Q: What does PET-MAD-S 1.6 (machine-learned potential) give for LiNaAl2S4 in I-4?
A: The lowest optical-branch frequency at the BZ center (negative for an imaginary mode) is 112.6 cm⁻¹.

Task: estimate the r2SCAN result for RuSi in Immm.
Answer: lowest optical-branch frequency at the BZ center (negative for an imaginary mode) 184.2 cm⁻¹